DFT results

SiO₂(101) (α-cristobalite, single SiOH: 4.9 nm⁻²), C atom (in C2H7O3Si; bonded to 3 H and O; one of 2 alike) of the adsorbed product of the step O-Si(nPr)(OMe)2* + H2O → O-Si(OH)(OMe)2* + C3H8 (earlier: Si(nPr)(OMe)3 binds at O-H and loses OMe as MeOH), coverage 0.61 per nm²
functional: PBEsol ΔSCF on r²SCAN+rVV10 geometries
remark: its lab check passed, but had no case like this; the product may have lower forms
core-level C 1s binding energy (from the vacuum level of the adsorbate-free surface, calibrated to one measured line): 292.04 eV